Simulation summary

GeC3 [P-4m2] / PET-OMat-S (machine-learned potential) (remark: doubtful: the cell and its end members may not have kept one structure) / mixing enthalpy (reference states: Ge and C, both in space group Fd3̄m): 830.5 meV per atom